Simulation summary

Q: What does DFT-HSE06 give for manganese at an interstitial site ($\mathrm{Mn_{i}}$) in alpha-silicon nitride (P31c)?
A: The d$_{NN}$(Mn–N) at q = +2 is 2.21 Å, the d$_{NN}$(Mn–N) at q = +1 is 2.39 Å, the d$_{NN}$(Mn–N) at q = 0 is 2.29 Å, the d$_{NN}$(Mn–Si) at q = -1 is 2.40 Å and the d$_{NN}$(Mn–N) at q = -4 is 2.18 Å.

Task: estimate the DFT-HSE06 result for a manganese atom occupying an aluminum lattice site ($\mathrm{Mn_{Al}}$) in ordered In$_{0.125}$Al$_{0.875}$N (Cm) (ordered compound, not a random alloy, Wyckoff site 4b, 4 × N at d$_{avg}$ = 1.90 Å).
Answer: d$_{NN}$(Mn–N) at q = +2 1.78 Å, manganese displacement from the lattice site in the +2 charge state 0.02 Å, d$_{NN}$(Mn–N) at q = +1 1.84 Å, manganese displacement from the lattice site in the +1 charge state 0.03 Å, d$_{NN}$(Mn–N) at q = 0 1.91 Å and manganese displacement from the lattice site in the 0 charge state 0.02 Å

Task: estimate the DD-RSH-CAM result for a manganese atom occupying an aluminum lattice site ($\mathrm{Mn_{Al}}$) in aluminum nitride (AlN).
Answer: d$_{NN}$(Mn–N) at q = -1 2.07 Å and manganese displacement from the lattice site in the -1 charge state 0.00 Å